| compound | system | functional | shortest hydrogen–tungsten distance, from the molecule to the surface [Å] | Δz of the precursor's Mo from the undisturbed layer's top heavy atom, positive above it [Å] | Bader charge of the adsorbate [e] |
|---|---|---|---|---|---|
| bare W(110) | bis(tert-butylimido)bis(dimethylamido)molybdenum adsorbed on a full inhibitor layer of butanal (bound by butanal → C4H7O* + ½ H2; 4.0 per nm²), less one molecule per cell,, 1.48 nm² cell | r2SCAN+rVV10 | 2.32 | 1.5 | 0.05 |